DFT results

When a Ge dangling bond (backed by two Ge and one Si) near the interface of SiO2 on relaxed Si0.25Ge0.75(001) (0.5 Å into the Si0.25Ge0.75 from interface 2, total charge +1, reaction: Ge-H → bare Ge + H in a nearby bond) is calculated with hybrid DFT (HSE06) (remark: one path at one site in one model; the products have a lower arrangement; this method missed its lab check), the energy of the final state relative to the neutral passivated site alone and a hole at the valence edge of Si0.25Ge0.75 is 1.96 eV.